First-principles data

rev-vdW-DF2//r²SCAN+rVV10 gives the reaction Mg-O-H* + Hf(NMe2)4 → Mg-O-Hf(NMe2)3* + HNMe2 (next cycle's ligand exchange; following O-H* + MgCp2 → O-Mg(C5H5)* + CpH and then O-Mg(C5H5)* + H2O → O-Mg(OH)* + CpH; the grafted Mg is bonded to two O and one OH of the surface) on α-cristobalite SiO2(101) with 4.9 single silanols per nm² (1.63 nm² cell) (remark: not checked against measurements; the reference surface relaxed to a lower form) an E_rxn (separated products vs. separated reactants) of -0.96 eV, an energy of reaction from isolated reactants to adsorbed products, before any product desorbs of -2.09 eV and an energy of desorption of the gaseous product of 1.13 eV.